DFT results

Q: What does HSE06 on r²SCAN geometries give for an O atom (bonded to 2 Ga and 2 Zn; to 1 Ga and 2 Zn without the defect; 2.64 Å from the defect) at interstitial H (charge -1; as H on metal; nearest metals Zn at 1.6 Å, Zn at 1.8 Å, Ga at 2.5 Å, Zn at 3.1 Å and Zn at 3.3 Å) in amorphous oxide with a metal composition of In:Ga:Zn = 1:3:6 (remark: such values missed their lab check; a learned potential made the glass; usually not the lowest form at this charge)?
A: The ¹⁷O quadrupole coupling constant (C_Q) is -2.36 MHz.

Task: estimate the HSE06 result for vanadium (V, which isn't a vacancy) on Sc's site in cubic Sc2O3 (Ia-3) (on the 24d site with 6 O neighbours at a mean 2.12 Å) (remark: this method missed its lab check on levels).
Answer: E_ZPL (electron capture, initial charge +1) 3.11 eV, Franck–Condon shift for electron capture at charge +1 1.21 eV, average phonon energy for electron capture in charge state +1 79 meV, lower bound on the electron–phonon coupling strength (Huang–Rhys S) for electron capture at defect charge +1 15.4, classical electron capture barrier for charge state +1 0.75 eV and emission maximum assuming radiative electron capture by a center of charge +1 1.90 eV